First-principles data

amorphous In-Ga-Zn oxide (In:Ga:Zn = 3:1:2), In atom (bonded to 6 O; 2.61 Å from the defect) at interstitial H (charge -1; as a hydroxyl; nearest metals Ga at 2.4 Å, Ga at 2.5 Å, In at 2.6 Å, In at 2.7 Å and Zn at 3.2 Å) by r2SCAN (remark: not checked against measurements; a learned potential made the glass; it may ionize in a larger cell; metals trap two of the electrons, and in HSE06 such forms are almost never as stable as charge +1; without the cell's charged background, about 0.2 eV higher per unit of positive charge; with the core hole its sign may differ) => initial-state In 1s binding energy relative to the average for indium in the defect-free film -0.07 eV, In 1s binding energy shift in the initial-state approximation, relative to the same atom without the defect -0.14 eV
adsorbate-free Si(111)-2×2 surface with adatoms, band of the bend of SiH bonded to two Cl and Si (the higher in wavenumber of 2 such; one mode per cell) at the reacting site after the step SiH2Cl2(g) → SiHCl2* + H* (at an adatom and the nearest rest atom (bare Si and bare Si)), cell area 1.5 nm² by rev-vdW-DF2 (remark: the product may have lower forms) => harmonic vibrational frequency 740 cm^-1
the reaction CH4* → CH3* + H* on Si-terminated NbSi2(10-12) precovered with 15.6 Si per nm², 1.53 nm² cell by rev-vdW-DF2 (remark: this method missed its lab check on clean surfaces' barriers; the layer has a lower arrangement that the search missed; the layer is metastable) => saddle-point energy with respect to the gaseous reactant 1.72 eV, change in transition-state energy from the clean surface, with both energies relative to the gas 0.75 eV
GaEt3 adsorbed on amorphous HfO2 with 6.7 F per nm², adsorbed as the whole molecule, 0.84 per square nanometre by ωB97M-V//r2SCAN+rVV10 (remark: not checked against measurements; one small patch, and a learned potential made the glass; the surface is metastable, as it has a lower form) => adsorption energy, negative when adsorption is favourable -1.52 eV
hexagonal tantalum diboride (P6/mmm, #191), vacancy-mediated Si diffusion, replacing tantalum, with a tantalum-site vacancy as its partner by PBEsol on r2SCAN geometries (remark: the same calculation in r2SCAN missed its lab check; an upper bound) => activation energy of diffusion at a fixed vacancy concentration 4.17 eV
cubic yttrium oxide (Ia-3, #206), Zr_Y–Ge_Y pair, defect charge 0, sites: Y (6 × O at 2.28 Å) and Y (6 × O at 2.25–2.33 Å) by r2SCAN (remark: such values missed their lab check) => initial-state O 1s core-level binding energy shift relative to the pristine crystal for an atom 3.4 Å from the defect center 0.12 eV, initial-state O 1s core-level binding energy shift relative to the pristine crystal for an atom 3.6 Å from the defect center 0.48 eV, initial-state O 1s core-level binding energy shift relative to the pristine crystal for an atom 3.7 Å from the defect center 0.43 eV, initial-state O 1s core-level binding energy shift relative to the pristine crystal for an atom 3.9 Å from the defect center 0.21 eV
indium gallium oxide (amorphous, 2 In per 1 Ga), O atom (bonded to 2 In and 1 Ga; 2.45 Å from the defect) at an O vacancy holding one H (charge +1; as H on metal; the missing O was bonded to 2 In and 2 Ga; nearest metals Ga at 2.0 Å, In at 2.0 Å, In at 2.2 Å, Ga at 2.5 Å and Ga at 3.7 Å) by LAK on r2SCAN geometries (remark: such values missed their lab check; a learned potential made the glass) => NQCC C_Q for ¹⁷O 4.25 MHz
gas-phase dissociative ionization e⁻ + Mo(NtBu)(NMe2) → Mo(NtBu) + NMe2⁺ (rearranged) + 2 e⁻ by B2GP-PLYP-D3(BJ)//ωB97X-D3(BJ) (remark: not checked against measurements; a ground state's spin is unsure; spin-contaminated) => minimum energy thermochemically required for the reaction at 0 K 9.40 eV
tetragonal (P42/nmc) Hf0.75Zr0.25O2 with Al on 12.5% of the cation sites and compensating vacancies on 3.12% of the O sites, stress-free, one quasi-random Hf21Zr7Al4O62 cell by r2SCAN+rVV10 (remark: the tetragonal cell is distorted, and is tetragonal only on average) => effective coordination number (ECN) of Zr 6.8, average bond length of Zr 2.153 Å
thorium diffusion along the Σ11 (113)[1-10] symmetric tilt grain boundary in face-centered cubic iridium by r2SCAN (remark: this method missed its lab check) => segregation energy referenced to the solute's lowest-energy site in bulk Ir (negative values favor segregation) -2.93 eV
4H-silicon carbide (P6_3mc, #186), F_i–Al_Si pair, hexagonal Si site, spin moment 1 μB in charge state -1 and 0 μB in charge state -2 by DD-r2SCAN (remark: one charge is never the lowest (negative U); the pair isn't bound at some charges; from an extrapolated curve; such barriers missed their lab check, and real ones can be far lower) => Marcus barrier for electron capture in charge state -1 0.43 eV, classical hole-capture energy barrier from the crossing of the configuration-coordinate curves, initial charge -2 0.18 eV, ΔEb for h⁺ capture (Marcus), initial charge state -2 0.03 eV
cubic hafnium nitride (Fm-3m, #225), randomly placed Ru atoms on Hf sites, Hf-site fraction 6%, overall site fraction 2.9/100, no phonons, direction-averaged by LDA + Kubo-Greenwood on PBEsol geometries (remark: over 15% unsure, as the sampled cells differ; many defects may have changed form on relaxing) => residual resistivity ρ0 38.6 μΩ·cm, specific residual resistivity of the defects ρ0/c 13 μΩ cm per % of sites
bare AlN(10-10), N atom (bonded to H and 2 Si, and to Al of the surface; donating an H bond to N) of intact adsorbed SiMe3(NHSiMe3), coverage 0.59 per nm² by r2SCAN ΔSCF on r2SCAN+rVV10 geometries (remark: not checked against measurements; at best metastable, as a reacted form is lower) => N 1s binding energy shift referenced to N bonded to H and 2 Si in gaseous SiMe3(NHSiMe3) 0.86 eV, initial-state part of the N 1s shift (relative to N bonded to H and 2 Si in gaseous SiMe3(NHSiMe3)) 2.34 eV, final-state (screening) part of the N 1s shift (relative to N bonded to H and 2 Si in gaseous SiMe3(NHSiMe3)) -1.48 eV
transition state of the gas-phase ligand exchange Ni(EtCp)2 + AlCl3 → Ni(EtCp)Cl + Al(EtCp)Cl2, on the triplet potential energy surface, elementary step 1 of 2 by ωB97X-D3(BJ) => abs(ν_imag) 62 cm^-1, sum of Hirshfeld atomic charges Σq over the fragment from reactant 1 0.33 e, sum of atomic spin populations over the first reactant 1.97
H_i in a-In-Si-O (In:Si = 14:1), charge state -1, H bonded to two In atoms (1.92 and 2.24 Å), closest O 2.48 Å away from H by r2SCAN (remark: a learned potential made the glass; this method's wavenumbers just missed their lab check) => highest-frequency H vibrational mode (harmonic) 1257 cm^-1, net Bader charge of H -0.48 e
unpassivated (110) face of rutile-structured SnO2, ordered monolayer of the carboxylic acid C13H26O2 (R-COOH → RCOO* + H*, R = dodecyl, H* on a surface anion) by optB88-vdW on rev-vdW-DF2 geometries (remark: this kind of calculation missed its lab check; sensitive to the slab's thickness; at one density or more, not every molecule is bonded to the surface; at one density or more, protons moved, so the layer isn't quite the equation's product) => optimal packing density among 2.33, 3.11 and 4.66 (lowest energy per molecule) 2.33 molecules/nm²
HF* on Al-terminated Ni2Al3(10-11) by optB88-vdW//rev-vdW-DF2 (remark: the same calculation in rev-vdW-DF2 missed its lab check on binding energies) => Gibbs adsorption energy within the harmonic approximation at 200 °C and 10 Pa 0.60 eV, Gibbs adsorption energy within the harmonic approximation at 300 °C and 10 Pa 0.80 eV, Gibbs adsorption energy within the harmonic approximation at 400 °C and 10 Pa 1.00 eV
the intermediate in the aqueous cleavage of the Si-Ge bond of SiH(GeH3)2-GeH3 (a cluster model of SiGe) by water (helped by NH3), 3 further explicit waters, etchant at 1 mol/L, direct path with no adduct; at this point: with the bond broken and a new group on the center by ωB97M-V/SMD//B3LYP-D4 => net atomic charge of the silicon centre from intrinsic atomic orbitals 0.74 e, net atomic charge of the leaving Ge from IAO population analysis -0.37 e, new-bond Si–O Wiberg index 0.75
ferroelectric orthorhombic (Pca2_1) Hf0.5Zr0.5O2(001) sandwiched between RuAl(110) electrodes under short-circuit conditions, 8 cation planes thick, ordered alloy, CsCl-type RuAl strained to fit the film, abrupt single-domain model, polarization counted from cubic fluorite, with 1/2 O added for each outermost cation at its top interface, at the top electrode by PBEsol on r2SCAN+rVV10 geometries (remark: the same calculation in r2SCAN+rVV10 missed its lab check; includes any change in the interface's bonding) => ΔφBn on switching P from pointing toward the electrode to pointing away from it -0.03 eV
cubic rhodium silicide (P2_13, #198), B20 structure, (001)[010] shear, other stresses relaxed by RPBE (remark: not checked against measurements) => engineering shear strain γm corresponding to the stress maximum 15.8 %
Ni(CH2CHCH2)Cp adsorbed on Ni/Si-terminated NiSi(111) precovered with 4.3 I per nm², 1.16 nm² cell by rev-vdW-DF2 => net Bader charge of the adsorbate -0.30 e, Δφ on adsorption -0.87 eV, highest harmonic vibrational frequency of the adsorbate 3158 cm^-1
amorphous In-Ga-Zn oxide (In:Ga:Zn = 1:1:2), Zn atom (bonded to 4 O; 3.44 Å from the defect) at an O vacancy (charge 0; the missing O was bonded to 2 Ga and 1 Zn; nearest metals Zn at 1.5 Å, Ga at 1.8 Å, Ga at 2.1 Å, Zn at 3.1 Å and Zn at 3.3 Å) by HSE06 on r2SCAN geometries (remark: such values missed their lab check; a learned potential made the glass; includes a lasting rearrangement of the glass) => ⁶⁷Zn NMR quadrupolar coupling parameter C_Q -11.8 MHz
α-Ga2O3 (R-3c) containing 2.6×10²¹ cm⁻³ substitutional Si on Ga sites (6.25% site fraction), neutral dopants in a periodic supercell, undoped r2SCAN lattice parameters, without SOC by TASK on r2SCAN geometries (remark: not checked against measurements) => EF − EC (undoped host with the same number of electrons in jellium) 1.740 eV
SnF4(001) slab, reaction SnI2* + 2 F* → Sn vacancy + SnF2I2(g) at a top Sn atom (originally bonded to 6 F), 1.65 nm² surface cell by ωB97M-V//r2SCAN+rVV10 (remark: not checked against measurements; a state may be metastable) => desorption energy of the volatile etch product 2.81 eV
amorphous In-Ga-Zn-O (In:Ga:Zn = 2:1:3), O atom (of a hydroxyl; neighbours Ga at 1.89 Å (which has 5 O), Zn at 1.95 Å (4 O); H at 0.985 Å; 0.99 Å from the defect) at interstitial H (charge -1; as a hydroxyl; nearest metals Zn at 2.4 Å, Zn at 2.5 Å, Ga at 2.5 Å, In at 2.8 Å and Ga at 3.0 Å) by HSE06 ΔSCF on r2SCAN geometries (remark: a learned potential made the glass; metals trap two of the electrons, and in HSE06 such forms are almost never as stable as charge +1; includes a lasting rearrangement of the glass; without the cell's charged background, about 0.2 eV higher per unit of positive charge) => ΔEB(O 1s) with respect to the pristine-film O average 0.95 eV
cubic ruthenium (Fm-3m, #225), strained along the (111) plane normal, no lateral cell relaxation by r2SCAN (remark: run without spin, though a magnetic state lies lower at the highest stress; past the first instability in r2SCAN) => lowest phonon frequency at 6% tensile strain (small-supercell wavevectors, translational modes excluded, negative if imaginary) -2.47 THz, lowest phonon frequency at 9% tensile strain (small-supercell wavevectors, translational modes excluded, negative if imaginary) -3.93 THz, lowest phonon frequency at 15% tensile strain (small-supercell wavevectors, translational modes excluded, negative if imaginary) -5.25 THz
ZnO:V (P63mc, [V] = 2.6×10²¹ cm⁻³, 6.25% of Zn sites), neutral dopants in a periodic supercell, undoped r2SCAN lattice parameters, without SOC by LAK on r2SCAN geometries (remark: not checked against measurements; one dopant per cell can't show mixed charge states) => free electrons per dopant 1
threefold-coordinated Si atom bonded to two Si and one O, close to the SiO2/Si(001) interface, 1.2 Å into the Si from interface 1, total charge 0, reaction: Si-Cl + H2O → Si-OH + HCl by r2SCAN+rVV10 (remark: one path at one site in one model; an end point may not be fully relaxed; not checked against measurements) => reactant-state energy measured from the neutral passivated site and a gas-phase H2O molecule at infinite separation -0.66 eV, ΔETS relative to a lone neutral passivated DB and H2O gas 0.55 eV, final-state energy relative to the isolated neutral passivated site and gas-phase H2O 0.42 eV
m-zirconia, Se_O center, charge +2, on the O site with 3 Zr at 2.05 to 2.16 Å, atom: Se with 2 O at 1.92 to 2.28 Å and 6 Zr at 2.52 to 3.52 Å, part of the defect by r2SCAN ΔSCF (remark: such values missed their lab check, which had only other elements) => ΔEB(Se 3d) relative to Se_O (q = 0) 2.50 eV, initial-state term of ΔEB(Se 3d) (reference: Se on the O site, defect charge 0) 2.50 eV, final-state relaxation contribution to the Se 3d BE shift (reference: Se on the O sublattice at charge 0) 0.00 eV
cubic ordered AlSb0.125As0.875 (F-43m, #216), Zr_Al center, ordered alloy, 16e Wyckoff site, 4-fold As coordination, average bond length 2.48 Å by HSE06 (remark: less sure for a partly filled d or f shell; this method missed its lab check) => trap level Et − Ev (+/0) 1.11 eV, trap depth Ec − Et (+/0) 0.56 eV
Si-rich a-SiN:H with 13 at.% H (Si52N56H16 model), reaction Si-N + HBr → Si-Br + H-N of one molecule with one Si-N bond, lowest value found among bonds of this type by r2SCAN on r2SCAN+rVV10 geometries (remark: barely checked against measurements; the glass is a bond-switching model; probably about 0.2 eV too low, to judge by coupled cluster on molecules; the molecule may have easier ways to react; the attacked bond doesn't fully break) => reaction barrier measured from the free molecule and the empty glass 0.10 eV
adlayer of OH on the Al-terminated (110) surface of D0₂₃-type ZrAl3, surface cell area 1.47 nm² by r2SCAN+rVV10//rev-vdW-DF2 (remark: not checked against measurements; the surface itself rearranges; at best metastable in rev-vdW-DF2; lies above a mixture of thinner and denser layers in rev-vdW-DF2; may be far too high, as forms that rebuild the surface were set aside) => average formation energy per adsorbate at a coverage of 18.4 nm⁻², relative to gas-phase H2O and H2 -1.39 eV